Calculated properties

Task: estimate the r²SCAN result for a (100)-oriented surface of tetragonal La1 Na1 O4 Ti1 (#129) (t_film = 3.7 Å).
Answer: ionisation energy 5.90 eV

Q: What does HLE17 give for a (010)-oriented surface of monoclinic Ag1 Ba1 Sb1 Se3 (#11) (t_film = 8.5 Å)?
A: The ionisation energy is 5.63 eV.